Relaxed structures from a DFT study of C on O's site next to Sn on Hf's site in HfO2 (P21/c)

They can include metastable forms and reference structures, such as a clean host or a free molecule. Learned potentials proposed many of the starting structures, and made any amorphous part.

A periodic cell (CHf47O95Sn, charge +2), relaxed in HSE06:
144
Lattice="-4.2489 10.3633 -5.2169 4.2489 10.3633 5.2169 11.0918 -5.1816 -5.2374" pbc="T T T"
Sn 7.698 5.257 -8.808
O 6.159 6.476 -7.973
O 6.644 9.009 -7.751
O 6.653 3.836 -7.719
O 8.446 0.913 -7.066
O 8.53 6.092 -7.052
O 8.498 11.235 -7.069
O 3.361 6.032 -7.034
Hf 5.088 10.14 -6.757
Hf 5.056 4.957 -6.736
Hf 7.287 2.389 -6.288
Hf 2.22 7.531 -6.31
Hf 7.314 7.555 -6.319
O 8.999 -1.667 -6.027
O 3.892 3.448 -6
O 9.009 3.488 -6.019
O -1.145 8.598 -6.034
O 3.922 8.627 -6.038
O 9.009 8.664 -6.01
O 10.825 -3.76 -5.454
O 5.741 6.436 -5.351
O 5.735 11.624 -5.353
O 10.849 11.62 -5.363
O 5.73 1.261 -5.324
O 10.837 1.265 -5.349
O 0.646 6.425 -5.339
O 10.872 6.439 -5.333
O 0.695 11.6 -5.328
O 6.201 3.921 -5.11
O 1.146 9.089 -5.109
O 6.225 9.109 -5.129
C -1.899 11.454 -4.736
O 8.045 12.063 -4.458
O 8.052 1.717 -4.429
O 2.955 6.889 -4.424
O 8.048 6.889 -4.431
O 2.945 12.104 -4.409
Hf 9.745 -2.394 -4.152
Hf 4.677 7.976 -4.152
Hf 9.73 13.159 -4.165
Hf 4.637 2.782 -4.124
Hf 9.769 2.816 -4.144
Hf -0.449 7.957 -4.137
Hf 9.756 7.988 -4.139
Hf -0.37 13.178 -4.127
Hf 4.664 13.169 -4.146
Hf 6.883 0.219 -3.711
Hf 11.982 0.22 -3.699
Hf 1.769 5.412 -3.72
Hf 6.875 5.385 -3.707
Hf 12.001 5.399 -3.703
Hf 1.786 10.578 -3.687
Hf 6.868 10.572 -3.71
Hf 11.945 10.591 -3.734
Hf 6.864 15.756 -3.716
O 8.584 -0.87 -3.427
O 3.444 4.275 -3.39
O 8.587 4.305 -3.41
O -1.568 9.447 -3.368
O 3.492 9.489 -3.44
O 8.573 9.475 -3.397
O 3.486 14.694 -3.434
O 8.577 14.653 -3.407
O 5.274 1.307 -2.701
O 10.426 1.332 -2.739
O 0.192 6.52 -2.728
O 5.29 6.481 -2.73
O 10.433 6.518 -2.727
O 0.209 11.708 -2.715
O 5.308 11.689 -2.742
O 10.387 11.708 -2.735
O 5.307 16.883 -2.733
O 0.589 3.914 -2.56
O 5.796 -1.348 -2.495
O 5.774 3.828 -2.506
O 10.911 3.854 -2.519
O 0.714 9.031 -2.491
O 5.79 9.003 -2.521
O 10.89 9.041 -2.509
O 0.689 14.226 -2.499
O 5.787 14.203 -2.51
O 7.61 0.859 -1.818
O 2.481 6.014 -1.801
O 7.622 6.06 -1.816
O 12.767 6.093 -1.841
O 2.506 11.232 -1.812
O 7.605 11.242 -1.809
O 2.5 16.417 -1.812
Hf 4.206 10.132 -1.568
Hf 4.356 -0.276 -1.464
Hf -0.98 5.042 -1.543
Hf 4.21 4.954 -1.537
Hf 9.344 4.976 -1.535
Hf -0.856 10.141 -1.497
Hf 9.322 10.158 -1.531
Hf -0.894 15.315 -1.525
Hf 4.227 15.339 -1.548
Hf 1.15 2.617 -1.175
Hf 6.477 2.377 -1.098
Hf 11.553 2.376 -1.114
Hf 6.441 7.538 -1.11
Hf 1.325 7.552 -1.092
Hf 11.548 7.571 -1.102
Hf 1.325 12.738 -1.084
Hf 6.43 12.74 -1.097
Hf 1.343 17.927 -1.089
O 2.99 3.367 -0.792
O 8.171 3.467 -0.816
O 13.267 3.483 -0.837
O 3.045 8.621 -0.813
O 8.112 8.695 -0.753
O 3.047 13.83 -0.817
O 2.371 0.721 -0.747
O 4.86 11.601 -0.154
O 4.877 6.428 -0.126
O 9.965 6.466 -0.115
O 5.337 3.924 0.093
O 10.48 3.936 0.088
O 0.252 3.952 0.083
O 0.256 9.1 0.119
O 5.333 9.085 0.063
O 10.449 9.112 0.112
O 0.232 14.285 0.106
O 5.355 14.283 0.097
O 0.195 19.494 0.113
O 2.073 6.88 0.802
O 7.163 6.945 0.816
O 12.294 6.893 0.781
O 2.099 12.073 0.79
O 2.057 17.278 0.797
O 7.149 12.062 0.869
Hf 3.767 13.194 1.033
Hf 3.765 7.966 1.08
Hf 8.881 8.009 1.09
Hf 5.953 10.488 1.375
Hf 6.019 5.412 1.521
O 2.562 4.184 1.805
O 2.659 9.521 1.807
O 2.573 14.687 1.785
O 7.682 9.585 1.928
O 4.436 6.519 2.488
O 4.674 11.715 2.486
O 4.962 9.056 2.711
Hf 3.377 10.173 3.711

A periodic cell (CHf47O95Sn, net moment 2 μB), relaxed in HSE06:
144
Lattice="-4.2489 10.3633 -5.2169 4.2489 10.3633 5.2169 11.0918 -5.1816 -5.2374" pbc="T T T"
Sn 7.85 5.274 -8.962
O 6.003 6.615 -7.815
O 6.548 3.752 -7.673
O 6.682 9.058 -7.736
O 8.473 0.929 -7.079
O 8.578 6.161 -7.07
O 8.512 11.264 -7.076
O 3.32 6.004 -7.012
Hf 5.087 4.97 -6.751
Hf 5.098 10.131 -6.753
Hf 7.281 2.385 -6.297
Hf 2.215 7.53 -6.311
Hf 7.292 7.535 -6.326
O 8.969 -1.648 -6.007
O 3.888 3.451 -5.99
O 8.971 3.522 -5.955
O -1.184 8.616 -6.005
O 3.915 8.629 -6.029
O 8.99 8.692 -5.988
O 10.75 -3.766 -5.51
O 10.843 11.584 -5.359
O 5.731 1.261 -5.331
O 10.842 1.263 -5.347
O 0.649 6.412 -5.341
O 5.74 6.419 -5.286
O 10.876 6.438 -5.334
O 0.737 11.605 -5.344
O 5.743 11.619 -5.347
O 6.207 3.919 -5.085
O 1.119 9.089 -5.1
O 6.216 9.105 -5.117
C -1.817 11.559 -4.944
O 8.056 1.697 -4.419
O 2.943 6.904 -4.419
O 8.059 6.867 -4.437
O 2.965 12.093 -4.411
O 8.054 12.057 -4.446
Hf -0.413 13.192 -4.187
Hf 9.763 -2.416 -4.119
Hf 4.644 2.795 -4.124
Hf 9.757 2.817 -4.131
Hf -0.45 7.936 -4.132
Hf 4.671 7.976 -4.144
Hf 9.75 7.981 -4.145
Hf 4.668 13.164 -4.141
Hf 9.745 13.171 -4.144
Hf 6.886 0.211 -3.701
Hf 11.979 0.217 -3.701
Hf 1.771 5.407 -3.711
Hf 6.87 5.386 -3.695
Hf 11.99 5.403 -3.708
Hf 1.776 10.583 -3.69
Hf 6.873 10.571 -3.705
Hf 11.954 10.575 -3.735
Hf 6.864 15.759 -3.706
O 8.586 -0.888 -3.407
O 3.464 4.303 -3.406
O 8.577 4.293 -3.381
O 3.491 9.493 -3.433
O 8.561 9.454 -3.383
O 3.488 14.683 -3.434
O 8.561 14.664 -3.415
O -1.61 9.276 -3.248
O 10.393 11.65 -2.753
O 5.297 1.314 -2.713
O 10.424 1.334 -2.733
O 0.196 6.516 -2.721
O 5.305 6.507 -2.713
O 10.418 6.507 -2.732
O 0.2 11.705 -2.738
O 5.318 11.687 -2.74
O 5.291 16.883 -2.734
O 5.789 -1.35 -2.492
O 5.777 3.837 -2.495
O 0.614 3.915 -2.537
O 10.906 3.852 -2.512
O 0.736 9.042 -2.48
O 5.79 9.013 -2.511
O 10.888 9.02 -2.506
O 0.689 14.229 -2.492
O 5.782 14.195 -2.502
O 12.744 6.089 -1.851
O 7.628 0.862 -1.816
O 2.508 6.069 -1.829
O 7.625 6.064 -1.803
O 2.515 11.247 -1.822
O 7.613 11.239 -1.805
O 2.513 16.407 -1.828
Hf 4.211 10.142 -1.565
Hf 4.307 -0.262 -1.455
Hf -0.966 5.011 -1.524
Hf 4.22 4.977 -1.536
Hf 9.347 4.975 -1.526
Hf -0.881 10.131 -1.498
Hf 9.333 10.152 -1.532
Hf -0.901 15.303 -1.521
Hf 4.226 15.329 -1.543
O 2.495 0.87 -1.099
Hf 6.484 2.374 -1.102
Hf 11.556 2.375 -1.105
Hf 1.187 2.549 -1.149
Hf 6.447 7.547 -1.099
Hf 1.328 7.558 -1.092
Hf 11.554 7.567 -1.093
Hf 1.318 12.736 -1.096
Hf 6.445 12.744 -1.085
Hf 1.324 17.911 -1.095
O 2.998 3.513 -0.807
O 8.176 3.467 -0.807
O 13.217 3.516 -0.807
O 3.046 8.643 -0.802
O 8.119 8.689 -0.754
O 3.042 13.829 -0.81
O 4.872 11.601 -0.153
O 4.88 6.438 -0.116
O 9.964 6.466 -0.115
O 0.187 19.376 0.012
O 0.247 3.935 0.108
O 5.357 3.924 0.097
O 10.472 3.936 0.099
O 0.244 9.097 0.125
O 5.344 9.099 0.071
O 10.447 9.114 0.116
O 0.239 14.261 0.112
O 5.353 14.274 0.107
O 2.085 6.877 0.789
O 7.166 6.939 0.817
O 12.282 6.896 0.789
O 2.105 12.055 0.78
O 2.081 17.21 0.757
O 7.154 12.068 0.877
Hf 3.773 7.972 1.079
Hf 8.883 8.01 1.098
Hf 3.772 13.186 1.051
Hf 5.957 10.503 1.406
Hf 6.019 5.402 1.526
O 2.564 4.2 1.818
O 2.631 9.497 1.814
O 2.572 14.65 1.813
O 7.689 9.564 1.909
O 4.44 6.522 2.489
O 4.617 11.719 2.455
O 4.957 9.055 2.68
Hf 3.36 10.155 3.703

A periodic cell (CHf47O95Sn, charge +1, net moment 1 μB), relaxed in HSE06:
144
Lattice="-4.2489 10.3633 -5.2169 4.2489 10.3633 5.2169 11.0918 -5.1816 -5.2374" pbc="T T T"
Sn 7.793 5.243 -8.861
O 6.198 6.465 -7.996
O 6.662 3.841 -7.735
O 6.642 9.008 -7.746
O 8.471 0.927 -7.074
O 8.563 6.107 -7.086
O 8.495 11.243 -7.07
O 3.371 6.049 -7.043
Hf 5.074 4.962 -6.758
Hf 5.087 10.137 -6.76
Hf 7.3 2.391 -6.294
Hf 2.207 7.541 -6.314
Hf 7.322 7.542 -6.343
O 8.979 -1.657 -6.017
O 3.901 3.449 -6.014
O 8.985 3.518 -5.955
O -1.178 8.602 -6.003
O 3.908 8.641 -6.035
O 9.005 8.669 -6.011
O 10.761 -3.776 -5.49
O 5.745 6.443 -5.371
O 5.737 11.625 -5.353
O 10.842 11.618 -5.363
O 5.734 1.265 -5.329
O 10.84 1.266 -5.349
O 0.647 6.417 -5.343
O 10.87 6.44 -5.335
O 0.698 11.614 -5.331
O 6.204 3.927 -5.118
O 1.114 9.098 -5.102
O 6.223 9.109 -5.13
C -1.949 11.561 -4.821
O 8.059 6.875 -4.454
O 8.05 12.062 -4.454
O 8.051 1.704 -4.428
O 2.948 6.899 -4.433
O 2.954 12.095 -4.417
Hf 9.76 -2.407 -4.157
Hf 4.67 7.984 -4.159
Hf -0.428 13.181 -4.169
Hf 9.739 13.167 -4.162
Hf 4.642 2.79 -4.13
Hf 9.761 2.816 -4.132
Hf -0.455 7.939 -4.127
Hf 9.755 7.988 -4.143
Hf 4.662 13.17 -4.147
Hf 6.875 0.214 -3.698
Hf 11.975 0.218 -3.706
Hf 1.771 5.405 -3.718
Hf 6.877 5.389 -3.715
Hf 11.995 5.406 -3.709
Hf 1.774 10.588 -3.693
Hf 6.867 10.574 -3.712
Hf 11.953 10.585 -3.728
Hf 6.862 15.763 -3.714
O 8.575 -0.886 -3.417
O 3.466 4.302 -3.42
O 8.577 4.299 -3.389
O 3.486 9.492 -3.438
O 8.568 9.468 -3.394
O 3.482 14.688 -3.432
O 8.571 14.652 -3.411
O -1.638 9.271 -3.246
O 5.272 1.318 -2.703
O 10.423 1.326 -2.736
O 0.197 6.514 -2.723
O 5.309 6.501 -2.749
O 10.42 6.519 -2.731
O 0.195 11.701 -2.73
O 5.312 11.694 -2.743
O 10.394 11.705 -2.736
O 5.305 16.886 -2.733
O 5.768 -1.338 -2.486
O 5.783 3.838 -2.513
O 0.613 3.912 -2.546
O 10.905 3.853 -2.514
O 0.721 9.036 -2.487
O 5.787 9.016 -2.519
O 10.885 9.039 -2.503
O 0.677 14.225 -2.501
O 5.785 14.207 -2.507
O 7.616 0.87 -1.82
O 2.504 6.051 -1.826
O 7.626 6.073 -1.822
O 12.743 6.088 -1.847
O 2.507 11.246 -1.821
O 7.608 11.244 -1.812
O 2.504 16.423 -1.831
Hf 4.204 10.14 -1.568
Hf -0.957 5.015 -1.533
Hf 4.221 4.968 -1.546
Hf 9.341 4.978 -1.53
Hf -0.853 10.121 -1.494
Hf 9.324 10.16 -1.529
Hf -0.898 15.315 -1.529
Hf 4.22 15.334 -1.546
Hf 4.283 -0.252 -1.439
Hf 6.468 2.381 -1.1
Hf 11.554 2.375 -1.111
Hf 1.195 2.549 -1.145
Hf 6.444 7.547 -1.11
Hf 1.33 7.551 -1.094
Hf 11.544 7.571 -1.097
Hf 1.317 12.741 -1.095
Hf 6.435 12.745 -1.097
Hf 1.332 17.916 -1.093
O 2.398 0.806 -0.943
O 3.018 3.462 -0.828
O 8.165 3.475 -0.809
O 13.26 3.487 -0.829
O 3.042 8.636 -0.808
O 3.037 13.838 -0.812
O 8.11 8.703 -0.749
O 4.864 11.605 -0.159
O 4.88 6.438 -0.133
O 9.961 6.468 -0.113
O 0.244 3.943 0.096
O 5.344 3.924 0.094
O 10.477 3.938 0.092
O 0.252 9.097 0.123
O 5.334 9.096 0.069
O 10.44 9.114 0.118
O 0.23 14.283 0.11
O 5.353 14.278 0.097
O 0.201 19.477 0.099
O 2.077 6.875 0.794
O 7.164 6.939 0.809
O 12.29 6.891 0.778
O 2.098 12.07 0.783
O 2.075 17.217 0.761
O 7.149 12.07 0.87
Hf 3.772 13.193 1.048
Hf 3.765 7.973 1.079
Hf 8.873 8.018 1.101
Hf 5.943 10.503 1.392
Hf 6.012 5.404 1.514
O 2.557 4.208 1.811
O 2.64 9.513 1.803
O 2.569 14.662 1.807
O 7.667 9.577 1.926
O 4.433 6.516 2.483
O 4.625 11.717 2.461
O 4.947 9.05 2.703
Hf 3.366 10.175 3.705

A periodic cell (CHf47O95Sn, charge -1, net moment 1 μB), relaxed in HSE06:
144
Lattice="-4.2489 10.3633 -5.2169 4.2489 10.3633 5.2169 11.0918 -5.1816 -5.2374" pbc="T T T"
Sn 7.792 5.272 -8.808
O 6.149 6.479 -7.953
O 6.664 3.829 -7.734
O 6.667 9.005 -7.742
O 8.479 0.883 -7.055
O 3.356 6.04 -7.023
O 8.474 11.222 -7.029
Hf 5.082 4.974 -6.751
O 8.433 5.918 -6.827
Hf 5.091 10.126 -6.768
Hf 7.317 2.364 -6.302
Hf 7.318 7.533 -6.326
Hf 2.193 7.555 -6.307
O 9.039 8.614 -6.061
O 8.963 -1.662 -6.026
O 9.044 3.413 -6.003
O 3.917 3.451 -6.035
O 3.911 8.631 -6.03
O -1.213 8.662 -5.996
O 10.645 -3.792 -5.545
O 5.738 11.614 -5.35
O 10.849 11.638 -5.354
O 5.744 1.25 -5.341
O 10.854 1.267 -5.35
O 0.633 6.424 -5.341
O 5.728 6.437 -5.339
O 10.856 6.447 -5.327
O 0.629 11.614 -5.324
O 6.221 3.924 -5.124
O 1.109 9.1 -5.104
O 6.221 9.103 -5.13
O 8.044 1.709 -4.41
O 2.931 6.906 -4.413
O 8.007 6.963 -4.373
O 2.936 12.086 -4.419
O 8.037 12.091 -4.431
C -2.285 12.052 -4.339
Hf 9.803 -2.418 -4.181
Hf 4.653 13.166 -4.15
Hf 9.752 13.177 -4.16
Hf 4.66 2.798 -4.145
Hf 9.767 2.793 -4.139
Hf -0.44 7.964 -4.127
Hf 4.657 7.984 -4.143
Hf 9.757 7.992 -4.144
Hf -0.477 13.159 -4.121
Hf 6.884 0.193 -3.693
Hf 11.986 0.206 -3.721
Hf 1.763 5.383 -3.696
Hf 6.876 5.399 -3.712
Hf 11.979 5.407 -3.71
Hf 1.761 10.577 -3.687
Hf 6.868 10.576 -3.719
Hf 11.98 10.585 -3.715
Hf 6.872 15.763 -3.71
O 8.595 -0.89 -3.421
O 3.483 4.306 -3.427
O 8.597 4.324 -3.438
O 3.49 9.498 -3.424
O 8.601 9.522 -3.444
O 3.482 14.68 -3.429
O 8.583 14.669 -3.417
O -1.605 9.36 -3.292
O 5.309 1.327 -2.726
O 10.423 1.318 -2.737
O 0.199 6.513 -2.722
O 5.306 6.515 -2.731
O 10.39 6.521 -2.738
O 0.22 11.684 -2.688
O 5.311 11.698 -2.744
O 10.41 11.703 -2.737
O 5.307 16.879 -2.733
O 5.783 -1.341 -2.496
O 5.793 3.838 -2.523
O 10.894 3.839 -2.515
O 0.647 3.872 -2.528
O 0.723 9.022 -2.486
O 5.795 9.026 -2.513
O 10.887 9.032 -2.512
O 0.685 14.217 -2.49
O 5.784 14.208 -2.512
O 2.511 0.867 -1.831
O 7.616 0.852 -1.806
O 2.506 6.042 -1.807
O 7.6 6.028 -1.804
O 12.676 6.043 -1.836
O 2.525 11.242 -1.805
O 7.61 11.228 -1.823
O 2.512 16.437 -1.824
Hf 4.217 -0.214 -1.522
Hf 4.228 4.949 -1.525
Hf -0.901 4.963 -1.522
Hf 9.333 4.967 -1.54
Hf -0.868 10.124 -1.471
Hf 4.227 10.146 -1.534
Hf 9.329 10.153 -1.54
Hf -0.892 15.332 -1.526
Hf 4.22 15.33 -1.54
Hf 1.315 2.35 -1.109
Hf 6.439 2.374 -1.092
Hf 11.552 2.372 -1.106
Hf 1.34 7.547 -1.087
Hf 6.436 7.548 -1.099
Hf 11.545 7.567 -1.093
Hf 1.327 12.739 -1.086
Hf 6.444 12.739 -1.104
Hf 1.329 17.931 -1.088
O 8.175 3.44 -0.832
O 3.063 3.457 -0.819
O 13.265 3.463 -0.827
O 3.057 8.638 -0.808
O 8.154 8.638 -0.826
O 3.044 13.834 -0.813
O 4.864 6.441 -0.116
O 9.973 6.435 -0.125
O 4.885 11.62 -0.145
O 5.404 3.943 0.077
O 10.47 3.928 0.097
O 0.227 3.961 0.092
O 0.247 9.108 0.121
O 5.359 9.103 0.102
O 10.448 9.105 0.106
O 0.235 14.301 0.113
O 5.363 14.283 0.095
O 0.211 19.516 0.125
O 2.065 6.912 0.813
O 7.179 6.9 0.787
O 12.276 6.91 0.794
O 2.072 12.087 0.799
O 7.193 12.074 0.783
O 2.079 17.245 0.781
Hf 3.785 7.995 1.09
Hf 8.895 7.983 1.074
Hf 3.79 13.176 1.074
Hf 6.001 5.394 1.509
Hf 6.011 10.575 1.502
O 2.638 4.352 1.792
O 2.606 9.504 1.791
O 7.726 9.478 1.805
O 2.59 14.663 1.805
O 4.451 11.68 2.426
O 4.443 6.519 2.497
O 4.92 9.031 2.719
Hf 3.341 10.184 3.69

A periodic cell (CHf47O95Sn, net moment 2 μB), relaxed in HSE06:
144
Lattice="-4.2489 10.3633 -5.2169 4.2489 10.3633 5.2169 11.0918 -5.1816 -5.2374" pbc="T T T"
Sn 7.858 5.42 -8.778
O 6.213 6.508 -7.964
O 6.619 3.795 -7.68
O 6.655 9.03 -7.73
O 8.485 0.89 -7.058
O 3.375 6.06 -7.044
O 8.524 6.055 -6.964
O 8.486 11.249 -7.038
Hf 5.082 10.143 -6.762
Hf 5.088 4.958 -6.749
Hf 7.308 2.368 -6.303
Hf 2.195 7.556 -6.315
Hf 7.299 7.578 -6.302
O 8.98 -1.673 -6.031
O 3.908 3.466 -6.021
O 9.028 3.462 -6.02
O -1.211 8.641 -6.023
O 3.909 8.641 -6.028
O 9.018 8.656 -6.031
O 10.738 -3.808 -5.501
O 10.851 1.268 -5.35
O 5.749 11.62 -5.352
O 10.851 11.642 -5.36
O 5.74 1.253 -5.339
O 0.632 6.429 -5.344
O 5.737 6.441 -5.348
O 10.86 6.45 -5.336
O 0.616 11.616 -5.328
O 6.216 3.927 -5.096
O 1.106 9.102 -5.11
O 6.216 9.105 -5.12
O 8.05 1.714 -4.414
O 2.934 6.896 -4.423
O 8.035 6.922 -4.411
O -2.227 12.133 -4.4
O 2.935 12.08 -4.423
O 8.037 12.085 -4.427
Hf 9.782 -2.392 -4.175
Hf 4.656 13.164 -4.152
Hf 4.656 2.803 -4.136
Hf 9.762 2.803 -4.143
Hf -0.45 7.977 -4.138
Hf 4.646 7.983 -4.141
Hf 9.759 8 -4.144
Hf 9.724 13.146 -4.127
Hf -0.475 13.166 -4.13
Hf 6.875 0.204 -3.699
Hf 11.982 0.217 -3.714
Hf 1.761 5.389 -3.701
Hf 6.872 5.399 -3.703
Hf 11.965 5.417 -3.724
Hf 1.757 10.575 -3.697
Hf 6.859 10.57 -3.706
Hf 11.986 10.588 -3.718
Hf 6.877 15.766 -3.711
O 8.59 -0.881 -3.422
O 3.472 4.298 -3.411
O 8.594 4.317 -3.425
O 3.483 9.497 -3.424
O 8.582 9.499 -3.425
O 3.486 14.67 -3.432
O 8.579 14.663 -3.413
O -1.516 9.493 -3.345
O 5.305 1.329 -2.725
O 10.424 1.337 -2.735
O 0.197 6.512 -2.729
O 5.302 6.513 -2.732
O 10.392 6.524 -2.739
O 0.199 11.7 -2.712
O 5.306 11.695 -2.741
O 10.407 11.673 -2.742
O 5.309 16.876 -2.734
O 5.782 -1.338 -2.503
O 0.662 3.844 -2.505
O 5.785 3.843 -2.498
O 10.904 3.853 -2.513
O 0.736 9.019 -2.475
O 5.788 9.028 -2.509
O 10.892 9.032 -2.516
O 0.672 14.212 -2.502
O 5.792 14.206 -2.512
O 12.692 6.074 -1.856
O 2.496 0.871 -1.816
O 7.613 0.863 -1.813
O 2.503 6.04 -1.813
O 7.605 6.042 -1.807
O 2.503 11.234 -1.808
O 7.615 11.237 -1.824
O 2.515 16.4 -1.826
Hf 4.211 -0.216 -1.527
Hf -0.9 4.971 -1.524
Hf 4.217 4.952 -1.525
Hf 9.33 4.969 -1.536
Hf -0.824 10.123 -1.477
Hf 4.219 10.148 -1.534
Hf 9.328 10.15 -1.536
Hf -0.896 15.334 -1.527
Hf 4.237 15.323 -1.541
Hf 1.304 2.367 -1.1
Hf 6.438 2.368 -1.091
Hf 11.559 2.387 -1.108
Hf 1.343 7.541 -1.088
Hf 6.436 7.553 -1.096
Hf 11.536 7.577 -1.096
Hf 1.332 12.748 -1.092
Hf 6.444 12.737 -1.099
Hf 1.337 17.888 -1.131
O 3.037 3.459 -0.794
O 8.161 3.452 -0.821
O 13.301 3.483 -0.805
O 3.061 8.629 -0.812
O 8.152 8.641 -0.815
O 3.05 13.828 -0.819
O 4.872 6.431 -0.122
O 9.98 6.44 -0.125
O 4.881 11.621 -0.14
O 5.352 3.914 0.108
O 10.473 3.927 0.094
O 0.233 3.952 0.105
O 0.252 9.105 0.122
O 5.357 9.104 0.103
O 10.455 9.106 0.102
O 0.239 14.302 0.109
O 5.36 14.286 0.1
C 0.398 19.649 0.2
O 2.075 6.899 0.805
O 7.177 6.901 0.795
O 12.296 6.899 0.777
O 2.07 12.093 0.794
O 7.191 12.074 0.785
O 2.069 17.269 0.784
Hf 3.789 7.988 1.078
Hf 8.894 7.984 1.075
Hf 3.787 13.177 1.068
Hf 6.011 5.382 1.503
Hf 6.015 10.577 1.503
O 2.614 4.322 1.812
O 2.595 9.505 1.772
O 7.724 9.485 1.803
O 2.608 14.677 1.8
O 4.452 11.691 2.436
O 4.449 6.505 2.48
O 4.905 9.022 2.711
Hf 3.314 10.206 3.627

A periodic cell (CHf47O95Sn, charge -1, net moment 1 μB), relaxed in HSE06:
144
Lattice="-4.2489 10.3633 -5.2169 4.2489 10.3633 5.2169 11.0918 -5.1816 -5.2374" pbc="T T T"
Sn 7.836 5.358 -8.862
O 6.199 6.499 -7.976
O 6.655 9.021 -7.739
O 6.605 3.794 -7.649
O 8.486 0.892 -7.058
O 8.508 6.034 -7.02
O 3.368 6.066 -7.043
O 8.473 11.229 -7.043
Hf 5.087 4.962 -6.753
Hf 5.081 10.137 -6.766
Hf 7.3 2.365 -6.309
Hf 2.193 7.557 -6.314
Hf 7.31 7.556 -6.331
O -1.136 8.597 -6.058
O 8.975 -1.667 -6.031
O 3.899 3.476 -6.011
O 9.023 3.464 -6.024
O 3.911 8.639 -6.029
O 9.028 8.641 -6.047
O 10.739 -3.774 -5.507
O 10.847 1.273 -5.355
O 5.741 6.444 -5.354
O 5.713 11.614 -5.352
O 10.855 11.628 -5.358
O 5.735 1.256 -5.342
O 0.647 6.422 -5.341
O 10.858 6.445 -5.341
O 0.615 11.615 -5.33
O 6.208 3.928 -5.084
O 1.13 9.106 -5.106
O 6.224 9.105 -5.129
O 8.023 12.077 -4.455
O 8.047 1.715 -4.414
O 2.942 6.896 -4.421
O 8.045 6.905 -4.434
O -2.228 12.121 -4.41
O 2.928 12.086 -4.419
Hf 9.787 -2.399 -4.176
Hf 9.762 7.995 -4.152
Hf 9.743 13.21 -4.156
Hf 4.652 2.806 -4.135
Hf 9.76 2.806 -4.148
Hf -0.441 7.975 -4.145
Hf 4.655 7.988 -4.146
Hf -0.484 13.164 -4.132
Hf 4.651 13.168 -4.148
Hf 6.877 0.205 -3.702
Hf 11.983 0.216 -3.719
Hf 1.764 5.389 -3.701
Hf 6.87 5.401 -3.706
Hf 11.979 5.407 -3.711
Hf 1.757 10.576 -3.696
Hf 6.868 10.583 -3.72
Hf 11.982 10.602 -3.727
Hf 6.865 15.769 -3.708
O 8.588 -0.88 -3.424
O 3.473 4.3 -3.405
O 8.582 4.313 -3.425
O -1.496 9.494 -3.364
O 3.488 9.501 -3.428
O 8.582 9.492 -3.433
O 3.479 14.674 -3.433
O 8.547 14.659 -3.397
O 5.309 1.334 -2.728
O 10.414 1.329 -2.744
O 0.204 6.514 -2.729
O 5.303 6.515 -2.735
O 10.395 6.521 -2.742
O 0.201 11.703 -2.713
O 5.307 11.698 -2.741
O 10.414 11.681 -2.747
O 5.301 16.882 -2.735
O 5.79 -1.336 -2.509
O 0.663 3.848 -2.504
O 5.782 3.846 -2.491
O 10.883 3.848 -2.519
O 0.741 9.023 -2.472
O 5.789 9.026 -2.514
O 10.893 9.031 -2.521
O 0.668 14.213 -2.498
O 5.781 14.21 -2.509
O 2.506 0.867 -1.819
O 7.608 0.861 -1.81
O 2.506 6.045 -1.81
O 7.608 6.05 -1.814
O 12.695 6.065 -1.839
O 2.507 11.235 -1.807
O 7.617 11.243 -1.831
O 2.506 16.393 -1.817
Hf 4.219 -0.217 -1.533
Hf -0.902 4.97 -1.525
Hf 4.219 4.954 -1.516
Hf 9.328 4.968 -1.538
Hf -0.84 10.127 -1.49
Hf 4.223 10.148 -1.538
Hf 9.332 10.156 -1.549
Hf -0.889 15.345 -1.524
Hf 4.214 15.332 -1.538
Hf 1.303 2.361 -1.105
Hf 6.434 2.371 -1.089
Hf 11.542 2.369 -1.109
Hf 1.341 7.546 -1.087
Hf 6.436 7.558 -1.098
Hf 11.541 7.572 -1.1
Hf 1.328 12.746 -1.09
Hf 6.442 12.743 -1.1
Hf 1.324 17.967 -1.097
O 3.038 3.46 -0.797
O 8.152 3.457 -0.821
O 13.225 3.471 -0.844
O 3.059 8.637 -0.811
O 8.153 8.645 -0.823
O 3.05 13.819 -0.817
O 4.873 6.436 -0.12
O 9.975 6.443 -0.129
O 4.88 11.62 -0.141
O 5.348 3.918 0.115
O 10.455 3.93 0.095
O 0.234 3.96 0.101
O 0.249 9.106 0.122
O 5.36 9.108 0.093
O 10.455 9.111 0.097
O 0.24 14.295 0.11
O 5.356 14.282 0.107
C 0.32 19.582 0.169
O 2.071 6.902 0.804
O 7.177 6.908 0.794
O 12.289 6.902 0.78
O 2.069 12.088 0.798
O 7.187 12.08 0.784
O 2.088 17.269 0.794
Hf 3.787 7.995 1.082
Hf 8.894 7.991 1.071
Hf 3.786 13.174 1.076
Hf 6.006 5.398 1.525
Hf 6.007 10.579 1.504
O 2.616 4.326 1.802
O 2.594 9.494 1.792
O 7.731 9.499 1.789
O 2.607 14.676 1.8
O 4.456 11.694 2.441
O 4.437 6.52 2.487
O 4.91 9.034 2.682
Hf 3.325 10.167 3.695
